| crystal | symmetry | system | functional | remark | result | lab value |
|---|---|---|---|---|---|---|
| CaF2 | Fm-3m, cubic | -3% biaxial strain in the (110) plane | HSE06 | - | calculated density 3.286 g/cm³; mean nearest-neighbor separation 2.308 Å; shortest Ca–neighbor distance in the first coordination shell 2.308 Å; longest Ca bond length in the first coordination shell 2.375 Å; lattice strain Δd/d0 of the (110) planes 2.618 % | unstrained CaF2 (fluorite, Fm-3m): density = 3.1792 g/cm³ (298 K, X-ray diffraction) |
| AsB2In2N3 | P3m1, trigonal | - | OFR2 | doubtful: it includes the strain energy of another functional's geometry | enthalpy of formation 0.03 eV atom⁻¹ | - |
| ordered Ga0.6Al0.4As | I-4m2, tetragonal | -2% biaxial strain in the (001) plane | GFN1-xTB (tight binding) | - | cell volume per atom 22.6 Å³/atom | - |
| MoZr6 | R-3, rhombohedral | - | EAM (force field) | - | C11 194.8 GPa; C12 98.15 GPa; C13 67.42 GPa; C33 238.4 GPa; C44 24.59 GPa | - |